DFT results

Within revPBE+D3, inverse spinel NiFe2O4 [Imma, orthorhombic] (remark: D3 may have made this false; the same as without the splitting, since it is a metal in revPBE+D3) is found to have a highest phonon at Γ with LO-TO splitting of 618 cm⁻¹.
Experimentally, KF (Fm-3m) has a C44 of 12.5 GPa (rocksalt). Within HSE, rock-salt KF is found to have an elastic constant C33 of 65.5 GPa, an elastic constant C44 of 14.0 GPa and an elastic constant C66 of 14.0 GPa.
Measurements on Be2C (Fm-3m) find a formation enthalpy of -28 kcal/mol, or -0.405 eV/atom (298 K). Within r²SCAN-L, Be2C [Fm-3m, cubic] is found to have an energy of formation of -0.2 eV/atom.
Within r²SCANh, tetradymite-type Sb2Te2Se is found to have an energy of formation of -0.2 eV/atom.